crystal	space group	case	method	remark	result
Sn4/MoS2 monolayer, freestanding, with 1 in 16 top S atoms vacant	-	lowest-energy structure found, unreacted with the surface	rev-vdW-DF2	the same calculation in r2SCAN+rVV10 missed its lab check; the program warned about an electronic state; the flat form isn't level	Eb/n relative to isolated gas-phase atoms (positive = bound) 2.93 eV
monoclinic HfO2	P21/c	Au_Hf center, charge state -3, off-site Au (interstitial–vacancy-like), free-carrier scattering neglected, directionally averaged	PBEsol (partly with r2SCAN force constants) + T-matrix and Boltzmann transport	the same calculation in r2SCAN missed its lab check on dopants that give free carriers; the defect's scattering is probably a little low; the host's anharmonic force constants fit less well than usual	lattice thermal conductivity (LTC) with 1 × 10^17 defects/cm^3 at T = 300 K 13.1 W/m·K; kL (300 K, defect conc. 1e18 cm⁻³) 13.0 W/m·K; lattice thermal conductivity at 300 K for a defect concentration of 1 × 10¹⁹ cm⁻³ 12.0 W/m·K; lattice heat conductivity for 1 × 10²⁰ defects per cubic centimetre at 300 K 7.95 W/m·K; lattice thermal conductivity κL (300 K, 1e21 defects/cm³) 3.49 W/m·K
antipolar orthorhombic (Pbca) Hf0.75Zr0.25O2 with Ca on 6.25% of the cation sites and compensating vacancies on 3.12% of the O sites	-	stress-free, one quasi-random Hf23Zr7Ca2O62 cell	PBEsol	not checked against measurements	ΔE relative to the polar Pca2_1 phase -18.9 meV per formula unit
wurtzite GaN	P63mc	Fe on Ga's site next to interstitial Be, charge 0, Cs symmetry, local vibrational mode: the highest of 4 found about its light atoms	r²SCAN	-	harmonic vibrational frequency 993 cm-1
bare (100) face of TiN	-	C atom (bonded to 3 H and C) of intact adsorbed HNEtMe, surface coverage 0.86 nm⁻²	r2SCAN ΔSCF on r2SCAN+rVV10 geometries	its lab check passed, but had no case like this; the hole is probably overscreened in this small cell	C 1s BE (vs. EF, one-point calibration to experiment) 286.44 eV
the reaction Al(CH3CH(CH2)CH3)3* → Al(CH3CH(CH2)CH3)2* + CH3CH(CH2)CH3* on Al/Ni-terminated NiAl(110) precovered with 7.3 CO per nm²	-	1.64 nm² cell	rev-vdW-DF2	this method missed its lab check on clean surfaces' barriers; the barrier may be far too high, as the top wasn't joined to the reactant; any barrier to entering the layer is left out; no saddle, as the path falls straight to the products	E_max of the proposed path vs. gas-phase reactant 0.03 eV
(0001)-oriented wurtzite-phase ZnO, surface-hydroxylated to 5.6 bridging OH groups/nm²	-	surface O atom (bonded to H and 2 Zn; 0.2 Å above the adsorbate-free surface's top heavy atom; one of 2 alike) beside intact adsorbed pyridine, surface coverage 0.92 nm⁻²	PBEsol ΔSCF on r2SCAN+rVV10 geometries	the slab has an unscreened polarization field; the slab's own field lowers the top's lines by roughly 0.2 eV against the substrate's; a bond of the surface opens	O 1s binding energy (referenced to the vacuum level of the adsorbate-free surface, calibrated to one measured line) 534.28 eV; O 1s BE shift from the substrate signal 0.76 eV
wet-etch step in which HF and H3O⁺ in water jointly break the Si-Ge bond of the SiGe cluster model SiH(OH)2-GeH3	-	3 more waters included explicitly, 1 mol dm⁻³ etchant with its components already associated, proceeds associatively	ωB97M-V/SMD//B3LYP-D4	this method missed its lab check; in ωB97M-V/SMD it lies below a neighboring minimum, so is no barrier from that side	G(TS3, 2 H transfers) − ΣG(isolated reactants) at 25 °C 53.7 kJ mol⁻¹
the first transition state in the aqueous cleavage of the Si-Sb bond of Si(OH)3-SbH2 (a cluster model of antimony-doped silicon) by OH⁻	-	3 further explicit waters, etchant at 1 mol/L, associative path; at this point: Si-O forms	ωB97M-V/SMD//B3LYP-D4	-	Wiberg bond index (WBI) for the Si-Sb bond to the departing group 0.88; intrinsic atomic orbital (IAO) charge on the Si center 1.52 e; q_IAO(leaving Sb) 0.09 e; Si-O Wiberg bond order (forming bond) 0.19
*RhCl2 → *RhCl + *Cl over Rh(100)	-	-	harmonic transition-state theory on RPBE//rev-vdW-DF2	-	log10 of the rate constant of the forward reaction in s⁻¹ at 200 °C 12.4; log10 of the rate constant of the forward reaction in s⁻¹ at 300 °C 12.5; log10 of the rate constant of the forward reaction in s⁻¹ at 400 °C 12.6; log10 of the reverse rate constant in s⁻¹ at 300 °C, per site at unit coverages 7.7
4H-SiC(0001), with one OH on each top Si atom	-	band of the bend of OH bonded to Hf and Si (mixed with the rock of CH3 bonded to N; the lower in wavenumber of 2 such; one mode per cell) at the reacting site after the step O-H* + Hf(NMe2)4 → O-Hf(NMe2)3* + HNMe2, 1.0 nm² cell	r2SCAN+rVV10	not checked against measurements; an idealized termination; the product may have lower forms	IR intensity per cell with the field normal to the surface 30 km/mol
Si32C16O48H32 supercell representing OSG (SiCOH) with one CH2 bridge per three oxygen bridges	-	reaction Si-O + H2S → Si-SH + H-O of one molecule with one Si-O bond, at a single Si–O bond (length 1.62 Å) picked for a low-lying product, the Si attacked having 4 O bonded and the O leaving having 2 Si, angled 131° to the bond, product structure	r2SCAN+rVV10	the glass is a bond-switching model	separation between the Si under attack and the departing O 3.03 Å; Si(attacked)–S(molecule) distance 2.12 Å; distance between the S of the molecule and the transferred H 5.32 Å; d(O_leaving–H_transferred) 0.97 Å